First-principles data

Q: What does RPBE on rescaled r2SCAN geometries give for a freestanding (110) thin film (t = 2.95 nm) of AlRh [#221] (14 atomic layers) (remark: not checked against measurements)?
A: The energy ΔE above the bulk crystalline phase (T = 0 K) is 0.092 eV per atom and the excess energy per unit nominal surface area at 0 K is 1.59 J m-2.